strontium–palladium neutral-atom pair in isolation, lowest electronic state found, relative to the separate atoms; scalar-relativistic ωB97M-V (remark: not checked against measurements); interaction energy (0.3 Å apart) 10451.5 eV; interaction energy (0.35 Å apart) 7101.7 eV; interaction energy (0.4 Å apart) 5040.4 eV; interaction energy (0.45 Å apart) 3540.9 eV; interaction energy (0.5 Å apart) 2552.1 eV; interaction energy (0.6 Å apart) 1440.6 eV
an isolated pair of neutral Sc and Pt atoms, lowest electronic state found, relative to the separate atoms; scalar-relativistic r2SCAN (remark: not checked against measurements); interaction energy (0.7 Å apart) 685.2 eV; interaction energy (0.8 Å apart) 395.7 eV; interaction energy (0.9 Å apart) 234.3 eV
nitrogen–niobium neutral-atom pair in isolation, lowest electronic state found, relative to the separate atoms; scalar-relativistic CCSD(T) (remark: not checked against measurements); interaction energy (0.7 Å apart) 201.0 eV; interaction energy (0.9 Å apart) 62.15 eV; interaction energy (1 Å apart) 32.99 eV; interaction energy (1.1 Å apart) 15.78 eV; interaction energy (1.2 Å apart) 5.763 eV; interaction energy (1.3 Å apart) -0.157 eV
copper–cadmium neutral-atom pair in isolation, lowest electronic state found, relative to the separate atoms; scalar-relativistic Hartree-Fock (remark: not checked against measurements); interaction energy (1.3 Å apart) 42.72 eV; interaction energy (1.4 Å apart) 27.61 eV; interaction energy (1.5 Å apart) 18.00 eV; interaction energy (1.6 Å apart) 11.82 eV; interaction energy (1.8 Å apart) 5.169 eV; interaction energy (2 Å apart) 2.282 eV
phosphorus–rhodium neutral-atom pair in isolation, lowest electronic state found, relative to the separate atoms; scalar-relativistic Hartree-Fock (remark: not checked against measurements); interaction energy (1.8 Å apart) 1.857 eV; interaction energy (2 Å apart) 0.321 eV
tantalum–bismuth neutral-atom pair in isolation, lowest electronic state found, relative to the separate atoms; scalar-relativistic CCSD(T) (remark: not checked against measurements; lacks spin-orbit coupling, which matters here); interaction energy (2 Å apart) 3.048 eV; interaction energy (2.2 Å apart) -0.857 eV; interaction energy (2.4 Å apart) -2.221 eV
beryllium–calcium neutral-atom pair in isolation, lowest electronic state found, relative to the separate atoms; scalar-relativistic PBE0 (remark: not checked against measurements); interaction energy (0.3 Å apart) 853.8 eV; interaction energy (0.35 Å apart) 594.1 eV; interaction energy (0.4 Å apart) 427.1 eV; interaction energy (0.45 Å apart) 317.3 eV; interaction energy (0.5 Å apart) 243.4 eV; interaction energy (0.6 Å apart) 153.9 eV
helium–rubidium neutral-atom pair in isolation, lowest electronic state found, relative to the separate atoms; scalar-relativistic r2SCAN (remark: not checked against measurements); interaction energy (0.3 Å apart) 657.6 eV; interaction energy (0.35 Å apart) 475.2 eV; interaction energy (0.4 Å apart) 354.2 eV; interaction energy (0.45 Å apart) 267.7 eV; interaction energy (0.5 Å apart) 204.0 eV; interaction energy (0.6 Å apart) 122.0 eV